* RbPb2PBr2 (No. 187), under biaxial strain of -2% in the (0001) plane: PBE lowest ω_opt(Γ) (< 0 if imaginary) 37.44 1/cm
* bcc Nb: r2SCAN elastic stiffness c44 11.42 GPa, Poisson's ratio (Voigt–Reuss–Hill average) 0.438, longitudinal sound velocity v_l (polycrystalline) 4.885 km/s, aggregate shear-wave velocity V_S 1.626 km/s, Debye temperature Θ_D from the average sound velocity 210.2 K; vs observed: C44 28.7 GPa (bcc, 298 K), Poisson's ratio 0.397 (bcc, 298 K), longitudinal speed of sound 5.1 km/s (298 K), transverse speed of sound 2.1 km/s (polycrystal, 293 K), Debye temperature 277 K (from elastic constants, T to 0 K)